r2SCAN+rVV10 run on Al7Se10 (space group R32, No. 155) finished: distance to the next valence band = 0.02 eV